Calculated properties

CaSeO4 (I41/a), La on Ca's site, in equilibrium with the phases into which the crystal would decompose / r2SCAN with HSE06 band edges / formation energy with Fermi level at valence band top (charge +1): -2.60 eV / formation energy with Fermi level at valence band top (charge -1): 5.86 eV
Cs4B9S9 (P-1), (001) surface, ending in Cs over S / r2SCAN meta-GGA / surface energy: 0.16 J/m2
10H-ZnS, O replacing S (OS), Wyckoff position 2b at (1/3, 2/3, 0.18), growth conditions that minimize the defect formation energy / r2SCAN with HSE06 band edges / formation energy with Fermi level at valence band top (charge 0): 0.66 eV / formation energy with Fermi level at valence band top (charge -1): 4.33 eV / formation energy with Fermi level at valence band top (charge -2): 8.21 eV
(001)-oriented MnPt4Zn3 surface (I4/mmm, #139), terminated by half a layer of Zn over 2 Pt / r2SCAN meta-GGA / outer atoms move out from slab middle (Zn): -0.31 Å
Ca4SiN4 (P2_1/c, #14), Al replacing Si (AlSi), growth conditions most conducive to defect formation / r2SCAN with HSE06 band edges (remark: further charges may be stable) / formation energy with Fermi level in mid gap: 0.69 eV
(100)-oriented C15H16AgN3O3S surface (P-1, #2), terminated by H (out of CH3S) over half a layer of H, C, half a layer of H, CH2S (out of CH3S) and C / r2SCAN+rVV10 / surface energy: 0.12 J/m2
(0001)-oriented Ca3Bi2Te6 surface (R-3m, #166), terminated by Te over Bi / r2SCAN+rVV10 / cleavage energy: 18.0 meV/Å² / tensile surface stress averaged over directions: 0.1 N/m
NaY(PO4)F (C2/m, #12), Na-on-Y antisite defect (NaY), growth conditions most conducive to defect formation / r2SCAN with HSE06 band edges (remark: further charges may be stable) / formation energy with Fermi level in mid gap: -0.61 eV